gas-phase reaction RhCl(CO)2 → RhCl(CO) + CO by a collision-limit estimate on PBE0-D3(BJ) with Lindemann falloff (remark: not checked against measurements; spin-orbit coupling is treated only roughly; the products need a change of spin) -> decadic logarithm of the maximum rate coefficient in s⁻¹ at 300 °C in 100 Pa of N2 -2.8
gas-phase reaction AlH2(iPr-amd) → AlH2(CH3CH(CH3)NC(CH3)NCHCH3) + CH3, iPr-amd: N,N'-diisopropylacetamidinate by a collision-limit estimate on ωB97M-V//PBE0-D3(BJ) with Lindemann falloff (remark: not checked against measurements; a structure keeps a stray imaginary mode) -> decadic logarithm of the maximum rate coefficient in s⁻¹ at 300 °C in 100 Pa of N2 -10.1
gas-phase reaction Al(C2H5)Br2 → AlBr2 + C2H5 by a collision-limit estimate on CCSD(T)//PBE0-D3(BJ) with Lindemann falloff (remark: not checked against measurements) -> decadic logarithm of the maximum rate coefficient in s⁻¹ at 300 °C in 100 Pa of N2 -10.0
gas-phase reaction CH3CCN(CH3)CH3 → CH3CCNCH3 + CH3 by a collision-limit estimate on ωB97M(2)//PBE0-D3(BJ) with Lindemann falloff (remark: not checked against measurements) -> decadic logarithm of the maximum rate coefficient in s⁻¹ at 300 °C in 100 Pa of N2 -6.7
gas-phase reaction cyclo[CH(SiCl3)CHCHCHCH] → cyclo[C(SiCl3)CHCHCHCH] + H by a collision-limit estimate on CCSD(T)//PBE0-D3(BJ) with Lindemann falloff (remark: not checked against measurements) -> decadic logarithm of the maximum rate coefficient in s⁻¹ at 300 °C in 100 Pa of N2 -14.4
gas-phase reaction CH3CHCO → CH2CHCO + H by a collision-limit estimate on r2SCAN-D4//PBE0-D3(BJ) with Lindemann falloff (remark: not checked against measurements) -> decadic logarithm of the maximum rate coefficient in s⁻¹ at 300 °C in 100 Pa of N2 -15.5
gas-phase reaction Cu(acac)2 → Cu(CH3C(O)CHCO)(acac) + CH3, acac: acetylacetonate by a collision-limit estimate on r2SCAN-D4//PBE0-D3(BJ) with Lindemann falloff (remark: not checked against measurements) -> decadic logarithm of the maximum rate coefficient in s⁻¹ at 300 °C in 100 Pa of N2 -7.0
gas-phase reaction NCCHO → NCCO + H by a collision-limit estimate on PBE0-D3(BJ) with Lindemann falloff (remark: not checked against measurements) -> decadic logarithm of the maximum rate coefficient in s⁻¹ at 300 °C in 100 Pa of N2 -18.8
gas-phase reaction Rh(acac)(cod) → Rh(cyclo[CH2CH2CHCHCH2CHCHCH])(acac) + H, acac: acetylacetonate, cod: 1,5-cyclooctadiene by a collision-limit estimate on ωB97M-V//PBE0-D3(BJ) with Lindemann falloff (remark: not checked against measurements) -> decadic logarithm of the maximum rate coefficient in s⁻¹ at 300 °C in 100 Pa of N2 -16.2
gas-phase reaction Ru(C2H5)Cp(CO)2 → RuHCp(CO)2 + C2H4 by transition-state theory on r2SCAN-D4//PBE0-D3(BJ) with Lindemann falloff (remark: the same calculation in ωB97M-V missed its lab check on main-group rates; a bond opens before this saddle, over an unknown barrier) -> decadic logarithm of the maximum rate coefficient in s⁻¹ at 300 °C in 100 Pa of N2 -4.5
gas-phase reaction Al(N(CH3)2)Br2 → Al(CH3NCH2)Br2 + H by a collision-limit estimate on ωB97M-V//PBE0-D3(BJ) with Lindemann falloff (remark: not checked against measurements) -> decadic logarithm of the maximum rate coefficient in s⁻¹ at 300 °C in 100 Pa of N2 -17.1
gas-phase reaction AlHBr2 → AlHBr + Br by a collision-limit estimate on CCSD(T)//PBE0-D3(BJ) with Lindemann falloff (remark: not checked against measurements) -> decadic logarithm of the maximum rate coefficient in s⁻¹ at 300 °C in 100 Pa of N2 -25.2
gas-phase reaction Ru(cod)(CO)3 → Ru(CO)3 + cod, cod: 1,5-cyclooctadiene by a collision-limit estimate on r2SCAN-D4//PBE0-D3(BJ) with Lindemann falloff (remark: not checked against measurements) -> decadic logarithm of the maximum rate coefficient in s⁻¹ at 300 °C in 100 Pa of N2 -1.7
gas-phase reaction Cu(P(CH3)3)Cp → Cu(P(CH3)3) + Cp by a collision-limit estimate on ωB97M-V//PBE0-D3(BJ) with Lindemann falloff (remark: not checked against measurements; unsure, as CCSD(T) disagrees) -> decadic logarithm of the maximum rate coefficient in s⁻¹ at 300 °C in 100 Pa of N2 -12.3
gas-phase reaction CHCCHCCF2 → CHCCHCCF + F by a collision-limit estimate on PBE0-D3(BJ) with Lindemann falloff (remark: not checked against measurements) -> decadic logarithm of the maximum rate coefficient in s⁻¹ at 300 °C in 100 Pa of N2 -22.7
the gas-phase reaction MoO2F → MoOF + O by a collision-limit estimate on PBE0-D3(BJ) with Lindemann falloff (remark: not checked against measurements) -> decadic logarithm of the maximum rate coefficient in s⁻¹ at 300 °C in 100 Pa of N2 -39.6
gas-phase reaction Co(CH2CHCH2)(CO)3 → Co(CH2CHCH2)(CO)2 + CO by a collision-limit estimate on ωB97M-V//PBE0-D3(BJ) with Lindemann falloff (remark: not checked against measurements) -> decadic logarithm of the maximum rate coefficient in s⁻¹ at 300 °C in 100 Pa of N2 6.3
gas-phase reaction RuH2(PF3)4 → RuH2(PF3)3 + PF3 by a collision-limit estimate on ωB97M-V//PBE0-D3(BJ) with Lindemann falloff (remark: not checked against measurements) -> decadic logarithm of the maximum rate coefficient in s⁻¹ at 300 °C in 100 Pa of N2 2.5
the gas-phase reaction WOBr2 → WOBr + Br by a collision-limit estimate on CCSD(T)//PBE0-D3(BJ) with Lindemann falloff (remark: not checked against measurements; a ground state's spin is unsure) -> decadic logarithm of the maximum rate coefficient in s⁻¹ at 300 °C in 100 Pa of N2 -21.5
gas-phase reaction ZrCpCl3 → ZrCpCl2 + Cl by a collision-limit estimate on ωB97M(2)//PBE0-D3(BJ) with Lindemann falloff (remark: not checked against measurements) -> decadic logarithm of the maximum rate coefficient in s⁻¹ at 300 °C in 100 Pa of N2 -25.3
gas-phase reaction cyclo[C(CH2)CHCHCHCH] → cyclo[C(CH2)CHCCHCH] + H by a collision-limit estimate on ωB97M(2)//PBE0-D3(BJ) with Lindemann falloff (remark: not checked against measurements) -> decadic logarithm of the maximum rate coefficient in s⁻¹ at 300 °C in 100 Pa of N2 -27.4
gas-phase reaction WOI3 → WOI2 + I by a collision-limit estimate on ωB97M-V//PBE0-D3(BJ) with Lindemann falloff (remark: not checked against measurements) -> decadic logarithm of the maximum rate coefficient in s⁻¹ at 300 °C in 100 Pa of N2 -5.1
gas-phase reaction Al(CH3)2Cp → Al(CH3)Cp + CH3 by a collision-limit estimate on CCSD(T)//PBE0-D3(BJ) with Lindemann falloff (remark: not checked against measurements) -> decadic logarithm of the maximum rate coefficient in s⁻¹ at 300 °C in 100 Pa of N2 -11.1
gas-phase reaction Mo(N(CH3)2)4 → Mo(N(CH3)2)3 + N(CH3)2 by a collision-limit estimate on PBE0-D3(BJ) with Lindemann falloff (remark: not checked against measurements; the products need a change of spin) -> decadic logarithm of the maximum rate coefficient in s⁻¹ at 300 °C in 100 Pa of N2 -3.7